DFT results

With harmonic transition-state theory on rev-vdW-DF2, we obtain for the Langmuir–Hinshelwood step WOF₄* + SiH₃* → WOF₃* + SiH₃F* on W(110) (remark: this method missed its lab check on barriers) a log₁₀(k1/s⁻¹), forward step, per site with θ = 1 for each adsorbed reactant, T = 200 °C of 7.3, a log₁₀(k1/s⁻¹), forward step, per site with θ = 1 for each adsorbed reactant, T = 300 °C of 8.3, a log₁₀(k1/s⁻¹), forward step, per site with θ = 1 for each adsorbed reactant, T = 400 °C of 9.1 and a log10 kb (s⁻¹ per site, unit coverages) at 300 °C of -1.1.
With harmonic transition-state theory on RPBE//rev-vdW-DF2, we obtain for *SiIOCH₃ → *CH₃O + *SiI on the Si-terminated (101̄2) facet of NbSi₂ (remark: the surface itself rearranges; the barrier may be too low, as DFT didn't follow the whole path) a log10 of the forward rate coefficient in s⁻¹ at 200 °C of 12.6, a log10 of the forward rate coefficient in s⁻¹ at 300 °C of 12.7 and a log10 of the forward rate coefficient in s⁻¹ at 400 °C of 12.7.
Calculations on the reaction CH2CHC* → CHCHC* + H* on Si-terminated ZrSi2(021) (axes c < a < b) with harmonic transition-state theory on r2SCAN+rVV10//rev-vdW-DF2 (remark: the same calculation in rev-vdW-DF2 missed its lab check on barriers) yield a log10 of the forward rate coefficient in s⁻¹ at 200 °C of 3.2, a log10 of the forward rate coefficient in s⁻¹ at 300 °C of 4.9, a log10 of the forward rate coefficient in s⁻¹ at 400 °C of 6.1 and a log10 kb (s⁻¹ per site, unit coverages) at 300 °C of -0.9.
Calculations on the dissociation step *SiH₂N(CH₃)₂ → *N(CH₃)₂ + *SiH₂ on the (111) facet of NiSi terminated by both Ni and Si with harmonic transition-state theory on r2SCAN+rVV10//rev-vdW-DF2 (remark: the same calculation in rev-vdW-DF2 missed its lab check on barriers) yield a log10 of the forward rate coefficient in s⁻¹ at 200 °C of 6.4, a log10 of the forward rate coefficient in s⁻¹ at 300 °C of 7.6, a log10 of the forward rate coefficient in s⁻¹ at 400 °C of 8.4 and a log10 kb (s⁻¹ per site, unit coverages) at 300 °C of 6.4.